Calculated properties

| compound | symmetry | case | theory | formation enthalpy [eV] |
|---|---|---|---|---|
| ZrP$_2$ | Pnma | neutral Zr monovacancy, Zr-rich chemical potentials | DFT (r2SCAN) | 5.03 |
| SrY$_2$Si$_3$O$_{10}$ | P2$_1$/m | neutral O monovacancy, 4f site (0.45, 0.14, 0.18), under O-rich conditions | DFT (r2SCAN) | 5.95 |
| Ca$_2$MgPd$_2$ | Immm | neutral Mg monovacancy, Mg-rich chemical potentials | DFT (r2SCAN) | 1.40 |
| SrPt$_2$ZnAl | I$\bar{4}$m2 | neutral Pt monovacancy, Pt-rich chemical potentials | DFT (r2SCAN) | 2.35 |
| MoCr$_2$MnAl$_2$ | P4mm | neutral Cr monovacancy, 1a site (0, 0, 0.36), Cr-rich conditions | DFT (r2SCAN) | 1.28 |
| Ba$_2$Mg$_{12}$Al$_5$ | R$\bar{3}$m | neutral Ba monovacancy, Ba-rich chemical potentials | DFT (r2SCAN) | 2.81 |
| Sr$_2$ZnO$_3$ | Pnma | neutral Zn monovacancy, Zn-rich chemical potentials | DFT (r2SCAN) | 4.98 |
| WMo | Cmmm | neutral Mo monovacancy, Mo-rich chemical potentials | DFT (r2SCAN) | 3.35 |